| Crystal | Symmetry | Case | observed | Functional | Result |
|---|---|---|---|---|---|
| GaAlSSe2 | Cc | - | - | PBE0-1/3 | elastic Debye temperature 277.2 K |
| r-BN | R3m | at 4.5 gigapascals | BN (cubic, F-43m): hole mobility = 500 cm²/(V s) (300 K, p-type, acceptor concentration 5e18 cm-3), hole mobility = 500 cm²/(V s) (5e+18 carriers per cm³, Hall mobility, p-type); BN (cubic, F-43m) at ambient pressure: electron mobility = 200 cm²/(V s) (300 K) | PBEsol on HSE06 bands + spin-orbit coupling | electron mobility at 300 K (mean over directions) 297.8 cm²/(V s); electron mobility at 300 K (in the basal plane) 347.0 cm²/(V s); electron mobility at 300 K (along c) 199.4 cm²/(V s); hole mobility at 300 K (mean over directions) 134.3 cm²/(V s); hole mobility at 300 K (in the basal plane) 179.8 cm²/(V s); hole mobility at 300 K (along c) 43.33 cm²/(V s) |
| Ti₂CdCl₄ | C2/m | at 2 gigapascals | - | r²SCAN+rVV10 | lowest optical phonon at the zone centre (negative if imaginary) 13.44 cm⁻¹ |
| ScTi | P3̄m1 | 2/2 superlattice | - | PBEsol | bulk modulus 78 GPa |
| Mg₅ZnO₆ | P6̄m2 | +2% biaxial strain in (112̄0), no Poisson relaxation | - | rigid-ion Morse (force field) | energy relative to the unstrained cell 7.931 meV/atom; mean in-plane stress, positive in tension 5.408 GPa |
| Cs₂GeCl₅Br | I4mm | +0.8% [110] uniaxial strain | - | PBEsol+D3 | energy relative to the unstrained cell 0.115 meV/atom; uniaxial stress, positive in tension 0.155 GPa |
| LaIrAl₃ | I4mm | lattice parameters set to LaIrGa₃ values | - | HSE06 | density of states within about 0.2 eV of the Fermi level 0.528 states/eV per atom |
| Ta₂PtAl₃ | P6₃/mmc | - | - | PBEsol | phonon-limited resistivity at 300 K 18.5 μΩ cm |